Computed values

Al(dmap)(CH3)2 adsorbed on Al/Cu-terminated θ-CuAl2(101), dmap: 1-dimethylamino-2-propoxide by detailed balance with unit sticking on rev-vdW-DF2 (remark: this method missed its lab check on binding energies) -> log10 of the desorption rate constant in s⁻¹ (200 °C) 3.2, log10 of the desorption rate constant in s⁻¹ (300 °C) 5.8, log10 of the desorption rate constant in s⁻¹ (400 °C) 7.5
SiH₃F on the Si-terminated ZrSi₂(021) surface (axes c < a < b) by detailed balance with unit sticking on optB88-vdW//rev-vdW-DF2 (remark: the same calculation in rev-vdW-DF2 missed its lab check on binding energies) -> log10 of the desorption rate constant in s⁻¹ (200 °C) 10.9, log10 of the desorption rate constant in s⁻¹ (300 °C) 11.7, log10 of the desorption rate constant in s⁻¹ (400 °C) 12.1
HN(CH3)2 adsorbed on Al/Cu-terminated η2-CuAl(001) (axes b < c < a) by detailed balance with unit sticking on rev-vdW-DF2 (remark: this method missed its lab check on binding energies) -> log10 of the desorption rate constant in s⁻¹ (200 °C) 3.1, log10 of the desorption rate constant in s⁻¹ (300 °C) 5.4, log10 of the desorption rate constant in s⁻¹ (400 °C) 7.1
Hdmap adsorbed on Al-terminated Ni2Al3(10-11), Hdmap: 1-dimethylamino-2-propanol by detailed balance with unit sticking on rev-vdW-DF2 (remark: this method missed its lab check on binding energies) -> log10 of the desorption rate constant in s⁻¹ (200 °C) 4.9, log10 of the desorption rate constant in s⁻¹ (300 °C) 7.3, log10 of the desorption rate constant in s⁻¹ (400 °C) 8.9
CH₃C(CH₂)OH/Ir(100) by detailed balance with unit sticking on r2SCAN+rVV10//rev-vdW-DF2 (remark: the same calculation in rev-vdW-DF2 missed its lab check on binding energies) -> log10 of the desorption rate constant in s⁻¹ (200 °C) -4.1, log10 of the desorption rate constant in s⁻¹ (300 °C) -0.2, log10 of the desorption rate constant in s⁻¹ (400 °C) 2.5
Co/Si-terminated CoSi₂(110) with adsorbed CH₃C(CH₂)NH₂ by detailed balance with unit sticking on rev-vdW-DF2 (remark: this method missed its lab check on binding energies) -> log10 of the desorption rate constant in s⁻¹ (200 °C) 1.8, log10 of the desorption rate constant in s⁻¹ (300 °C) 4.8, log10 of the desorption rate constant in s⁻¹ (400 °C) 6.8
CH₃CH₂CH₃ on Al-terminated D0₂₃-ZrAl₃(110) by detailed balance with unit sticking on rev-vdW-DF2 (remark: this method missed its lab check on binding energies) -> log10 of the desorption rate constant in s⁻¹ (200 °C) 12.3, log10 of the desorption rate constant in s⁻¹ (300 °C) 12.7, log10 of the desorption rate constant in s⁻¹ (400 °C) 12.9
O₂ on Al-terminated NiAl(100) by detailed balance with unit sticking on optB88-vdW//rev-vdW-DF2 (remark: the same calculation in rev-vdW-DF2 missed its lab check on binding energies; some starts fell apart, so it may be short-lived) -> log10 of the desorption rate constant in s⁻¹ (200 °C) -26.9, log10 of the desorption rate constant in s⁻¹ (300 °C) -19.4, log10 of the desorption rate constant in s⁻¹ (400 °C) -14.2